compound; case; theory; remark; result
yttrium-doped wurtzite Al0.75Sc0.25N (16.7% of cation sites); uniform switching path through layered-hexagonal, (0001) film, ε_biax = +2%, one quasirandom Al28Sc12Y8N48 cell; HSE06 on r2SCAN+rVV10 geometries; -; calculated bandgap (at the transition state) 2.39 eV
stack of α-In2Se3-type Ga2Se3 (fourfold side down), α-In2Se3-type Ga2Se3 (fourfold side up) and α-In2Se3-type Ga2Se3 (fourfold side down) (bottom to top) in AbBcA BcAaB AbBcA stacking; stacking sequence read from the bottom up, capital letters denote anions; rev-vdW-DF2; not checked against measurements; "VB edge position relative to E_vac on the upper side -6.150 eV; E_CBM − E_vac (top side) -5.542 eV"